Q: What does PET-OMAD-S (machine-learned potential) give for Pb2Sn2Se3Te [P4mm]?
A: The softest optical mode frequency at q = 0 (negative if unstable) is -52.23 cm^-1.

Task: estimate the DFT (LDA) result for HgZnSSe [R3m, no. 160].
Answer: softest optical mode frequency at q = 0 (negative if unstable) 32.32 cm^-1

Task: estimate the PET-MAD-S 1.6 (machine-learned potential) result for In$_2$BP$_2$As [Cm, no. 8].
Answer: softest optical mode frequency at q = 0 (negative if unstable) 66.06 cm^-1

Q: What does rev-vdW-DF2 give for BaSrSbI [R3m, no. 160]?
A: The softest optical mode frequency at q = 0 (negative if unstable) is 54.17 cm^-1.

Q: What does PET-MAD-S 1.6 (machine-learned potential) give for Na$_2$ScAsSe$_2$S$_2$ [P2/m, no. 10]?
A: The softest optical mode frequency at q = 0 (negative if unstable) is -122.1 cm^-1.

Task: estimate the PET-OMat-S+D3(BJ) (machine-learned potential) result for LiNbRuPb [F-43m].
Answer: softest optical mode frequency at q = 0 (negative if unstable) 162.7 cm^-1

Task: estimate the hybrid DFT (HSE06) result for Sc$_2$RuNi [P4/mmm, no. 123].
Answer: softest optical mode frequency at q = 0 (negative if unstable) 144.2 cm^-1

Task: estimate the PET-OMAD-S (machine-learned potential) result for Sr2Se3 [P-1].
Answer: softest optical mode frequency at q = 0 (negative if unstable) 68.38 cm^-1

Task: estimate the MACE-MPA-0 (machine-learned potential) result for LaZr2Al [Cmcm].
Answer: softest optical mode frequency at q = 0 (negative if unstable) 51.70 cm^-1

Q: What does MACE-MPA-0 (machine-learned potential) give for Sc$_2$AgZn [Pmma, no. 51]?
A: The softest optical mode frequency at q = 0 (negative if unstable) is 34.70 cm^-1.

Task: estimate the SevenNet-0 (machine-learned potential) result for CuSbAs$_2$ [I$\bar{4}$2d, no. 122].
Answer: softest optical mode frequency at q = 0 (negative if unstable) 24.09 cm^-1

Task: estimate the SevenNet-0 (machine-learned potential) result for Ti$_3$Ni$_3$PtSb$_4$ [Cm, no. 8].
Answer: softest optical mode frequency at q = 0 (negative if unstable) 70.61 cm^-1

Q: What does N12 give for SrRu$_2$O$_6$ [P6$_3$/mcm, no. 193]?
A: The softest optical mode frequency at q = 0 (negative if unstable) is 41.98 cm^-1.

Q: What does PET-OMAD-S (machine-learned potential) give for CaAu$_2$Al [P6$_3$/mmc, no. 194]?
A: The softest optical mode frequency at q = 0 (negative if unstable) is 53.34 cm^-1.

Q: What does SevenNet-0 (machine-learned potential) give for Zn$_2$TiSe$_4$ [I$\bar{4}$2m, no. 121]?
A: The softest optical mode frequency at q = 0 (negative if unstable) is 52.86 cm^-1.

Task: estimate the DFT-PBEsol result for Sc3Au2Ga [P4/mmm].
Answer: softest optical mode frequency at q = 0 (negative if unstable) 50.66 cm^-1

Task: estimate the DFT (LDA) result for Ni$_3$AuIn$_2$ [P6/mmm, no. 191].
Answer: softest optical mode frequency at q = 0 (negative if unstable) 28.82 cm^-1

Q: What does DFT (r2SCAN) give for Ca2Ni2Cu [Immm]?
A: The softest optical mode frequency at q = 0 (negative if unstable) is 116.0 cm^-1.

Q: What does SOGGA give for CrIr$_2$Zn [P4/mmm, no. 123]?
A: The softest optical mode frequency at q = 0 (negative if unstable) is 104.3 cm^-1.

Q: What does rev-vdW-DF2 give for cristobalite-type germanium dioxide [P4$_1$2$_1$2, no. 92]?
A: The softest optical mode frequency at q = 0 (negative if unstable) is 88.31 cm^-1.

Task: estimate the PET-OMat-S (machine-learned potential) result for Ta$_2$Hf$_3$CrN$_6$ [C2/m, no. 12].
Answer: softest optical mode frequency at q = 0 (negative if unstable) 72.29 cm^-1

Q: What does MACE-MPA-0 (machine-learned potential) give for PNi$_2$GaO$_6$ [R3, no. 146]?
A: The softest optical mode frequency at q = 0 (negative if unstable) is 158.2 cm^-1.

Task: estimate the PET-OMat-S (machine-learned potential) result for Fe$_3$MnSi$_4$ [R3, no. 146].
Answer: softest optical mode frequency at q = 0 (negative if unstable) 199.3 cm^-1

Q: What does DFT-PBEsol give for RbGaTe2 [Ama2]?
A: The softest optical mode frequency at q = 0 (negative if unstable) is 21.90 cm^-1.

Task: estimate the SevenNet-l3i5 (machine-learned potential) result for TaTe$_3$Se [Ama2, no. 40].
Answer: softest optical mode frequency at q = 0 (negative if unstable) 25.69 cm^-1

Task: estimate the DFT-PBEsol result for Co$_4$Pt$_3$ [I4/mmm, no. 139].
Answer: softest optical mode frequency at q = 0 (negative if unstable) 67.47 cm^-1

Task: estimate the rev-vdW-DF2 result for HfSHCl [R3m, no. 160].
Answer: softest optical mode frequency at q = 0 (negative if unstable) 178.7 cm^-1

Q: What does GFN1-xTB (tight binding) give for ZrW$_2$Se$_8$ [P$\bar{3}$m1, no. 164]?
A: The softest optical mode frequency at q = 0 (negative if unstable) is 32.83 cm^-1.

Task: estimate the DFT (r2SCAN) result for Ru$_2$NiSn [P4/mmm, no. 123].
Answer: softest optical mode frequency at q = 0 (negative if unstable) 69.38 cm^-1

Task: estimate the DFT-PBEsol result for MgSn3N4 [Pm-3m].
Answer: softest optical mode frequency at q = 0 (negative if unstable) 106.7 cm^-1

Task: estimate the DFT-PBEsol result for GdCo$_2$Ge$_2$ [I4/mmm, no. 139] (fixed NpCo$_2$Ge$_2$ cell).
Answer: softest optical mode frequency at q = 0 (negative if unstable) 122.7 cm^-1

Task: estimate the SevenNet-0 (machine-learned potential) result for Cr$_2$ZnC [R$\bar{3}$m, no. 166].
Answer: softest optical mode frequency at q = 0 (negative if unstable) 95.57 cm^-1